DFT results

Task: estimate the HSE06 on r2SCAN geometries result for an O atom (bonded to 1 In and 3 Ga; 2.74 Å from the defect) at an O vacancy holding two H (charge +2; as one H on metal and a hydroxyl; the missing O was bonded to 3 In and 1 Zn; nearest metals In at 2.1 Å, In at 2.1 Å, In at 2.6 Å, Zn at 2.7 Å and Ga at 3.2 Å) in amorphous InGaZnO₄ generated with a cooling rate of 3 K/ps (remark: such values missed their lab check; a learned potential made the glass).
Answer: ¹⁷O quadrupole coupling constant (C_Q) 1.97 MHz